First-principles data

According to DFT (PBEsol), BaPbTi2O6 (Pmm2) (remark: doubtful: it includes the strain energy of another functional's geometry) has a formation energy of -2.75 eV per atom.
At the SevenNet-0 (machine-learned potential) level, TaNb2C3 (P-3m1) shows a formation energy of -0.57 eV per atom.